Formula  System  Functional  Remark  First moment of the second-lowest Zr d-derived conduction-band level, measured from the VBM [eV]  Onset of the second-lowest Zr d-derived conduction-band level above the VBM [eV]  top of the second-lowest Zr d-derived conduction-band level, measured from the valence band maximum [eV]  Filling fraction of the second-lowest-lying Zr d state in the conduction band [%]  Zr weight of the second-lowest Zr d level in the CB [%]
Zr_Mg-doped MgZnO₂ (Pmc2_1, 3.12% of Mg sites, 6.6×10^20 cm^-3)  ordered alloy, periodic array of neutral dopants, at the undoped r2SCAN lattice, no spin-orbit coupling  r2SCAN  not checked against measurements  5.53  5.32  6.19  0.0  36